SnEt4 adsorbed on α-cristobalite SiO2(101) with 4.9 single silanols per nm², coverage 0.61 per nm², intact
functional: ωB97M-V//r2SCAN+rVV10
remark: the same calculation in r2SCAN+rVV10 missed its lab check
adsorption energy, negative when adsorption is favourable: -0.73 eV